Within HSE06-D3(BJ)//r2SCAN+rVV10, the reaction Hf(NO3)4 → Hf(NO3)3* + NO3* at a full inhibitor layer of butanethiol (bound by BuSH + OH* → C4H9S* + H2O; 3.3 per nm²), less one molecule per cell, on amorphous HfO2 with 6.7 OH per nm² (1.19 nm² cell) (remark: not checked against measurements; in the adsorbed product the ligand only bridges to the surface; one patch of a glass that a learned potential made) is found to have an energy change of reaction from isolated reactants to adsorbed products of -1.23 eV. Within optB88-vdW//r2SCAN+rVV10, the reaction Ru(cymene)(C6H7)* + H2 → RuH(C6H7)(cymene·H)* on Cu2O(100) with 5.6 bridging OH per nm² (a model of copper's native oxide), carrying the product of Ru(cymene)(chd) → C16H21Ru* + H* (by C-H scission, and then H2O leaves to the gas, taking the surface's OH with it) (surface cell area 1.43 nm²) (remark: not checked against measurements; the precursor's own reaction is doubtful) is found to have an energy change of reaction from isolated reactants to adsorbed products of 0.98 eV. Within optB88-vdW//r2SCAN+rVV10, the reaction Mo(cht)(CO)3 → MoC10H8O3* (in which its C bonds to the surface's N; Mo(cht)(CO)3 = tricarbonyl(cycloheptatriene)molybdenum) on bare cubic-phase TaN(100) with a distortion (surface cell area 1.54 nm²) (remark: not checked against measurements; a structure isn't fully relaxed; its electronic state is in doubt; the ideal slab's distortion is peculiar to this cell) is found to have a reaction energy from the separated reactants to the adsorbed products, with the surface annealed of -3.13 eV. Within r2SCAN+rVV10, the reaction O-H* + Hf(MeCp)2Me(OMe) → O-Hf(MeCp)2(OMe)* + CH4 (Hf(MeCp)2Me(OMe) = methoxo(methyl)bis(methylcyclopentadienyl)hafnium) on low-cristobalite SiO2(101) carrying 4.9 single (non-geminal) silanols per nm² (surface cell area 1.63 nm²) (remark: not checked against measurements) is found to have an energy of the separated products relative to the separated reactants of -2.42 eV.